{"compound": "Li2AlCl5", "space_group": "P21", "method": "r2SCAN+rVV10", "formation energy [eV/atom]": -1.96}
{"compound": "KPtP", "space_group": "P2₁3", "method": "r²SCAN", "formation energy [eV/atom]": -0.76}
{"compound": "Li₃Zn", "space_group": "P4̄m2", "method": "r²SCAN", "formation energy [eV/atom]": -0.09}
{"compound": "BaSrCu4Ga2", "space_group": "R-3m", "method": "r2SCAN+rVV10", "formation energy [eV/atom]": -0.26}
{"compound": "CaIn₂Te", "space_group": "P4/mmm", "method": "PBEsol", "formation energy [eV/atom]": -0.74}
{"compound": "NaVF₆", "space_group": "P312", "method": "r²SCAN", "formation energy [eV/atom]": -3.03}
{"compound": "AuTiTe5", "space_group": "Cmcm", "method": "r2SCAN+rVV10", "formation energy [eV/atom]": -0.36}
{"compound": "YBi₂O₄Cl", "space_group": "P4/mmm", "method": "r2SCAN+rVV10", "formation energy [eV/atom]": -2.31}
{"compound": "LuCuSi", "space_group": "P6̄m2", "method": "r²SCAN", "formation energy [eV/atom]": -0.66}
{"compound": "cubic BaSnO3", "space_group": "Pm-3m", "method": "HSE06", "formation energy [eV/atom]": -2.25}
{"compound": "LiLuAl₂", "space_group": "F4̄3m", "method": "r²SCAN", "formation energy [eV/atom]": -0.17}
{"compound": "barium metasilicate", "space_group": "Pnma", "method": "r2SCAN+rVV10", "formation energy [eV/atom]": -3.21, "observed": "BaSiO3 (P212121): formation enthalpy -1623.6 kJ/mol (298 K)"}
{"compound": "NaCuTa2N4", "space_group": "P-3m1", "method": "r²SCAN", "formation energy [eV/atom]": -0.91}
{"compound": "Cu₃TaPdTe₄", "space_group": "P4̄2m", "method": "r²SCAN", "formation energy [eV/atom]": -0.19}
{"compound": "zinc telluride", "space_group": "P3̄m1", "method": "r2SCAN+rVV10", "formation energy [eV/atom]": -0.43, "observed": "ZnTe (zincblende, F-43m): formation enthalpy -120.5 kJ/mol (298 K)"}
{"compound": "NaGaSn", "space_group": "P6̄m2", "method": "r²SCAN", "formation energy [eV/atom]": -0.24}
{"compound": "CaTiN2", "space_group": "Pmmn", "method": "HSE06", "formation energy [eV/atom]": -1.50}
{"compound": "KVWO6", "space_group": "P41", "method": "r²SCAN", "formation energy [eV/atom]": -2.44}
{"compound": "Tl4SnTeBr4", "space_group": "R3m", "method": "r2SCAN+rVV10", "formation energy [eV/atom]": -0.78}
{"compound": "cesium tetrathioantimonate", "space_group": "R3m", "method": "r2SCAN+rVV10", "formation energy [eV/atom]": -1.10}
{"compound": "Ba₄SbTe₂F₇", "space_group": "R3m", "method": "HSE06+D3", "formation energy [eV/atom]": -3.23}
{"compound": "LuAl₂B₆", "space_group": "P6/mmm", "method": "PBEsol", "formation energy [eV/atom]": -0.29}
{"compound": "YAuGe", "space_group": "P6̄m2", "method": "BEEF-vdW", "formation energy [eV/atom]": -0.76}
{"compound": "NaSn₂Bi₂", "space_group": "R3̄m", "method": "r2SCAN+rVV10", "formation energy [eV/atom]": -0.11}